Computed values

According to HSE06, an O vacancy near the interface of orthorhombic Hf0.5Zr0.5O2(100) on amorphous Al2O3 (3.9 Å into the amorphous Al2O3 from interface 2, at a site bonded to 3 Al) (remark: one site in one model; a metastable level; not converged with the cell's size; this method missed its lab check; includes rebonding) has an optical (+1 → 0) transition level above the o-Hf<sub>0.5</sub>Zr<sub>0.5</sub>O<sub>2</sub> VBM of 5.37 eV, a Franck-Condon relaxation energy in charge state 0 after the vertical transition from +1 of 1.92 eV, an optical (0 → +1) transition level above the o-Hf<sub>0.5</sub>Zr<sub>0.5</sub>O<sub>2</sub> VBM of 1.59 eV, a Franck-Condon relaxation energy in charge state +1 after the vertical transition from 0 of 1.86 eV and a mass-weighted atomic displacement on charge capture or emission, ΔQ (+1/0) of 5.8 amu^½ Å.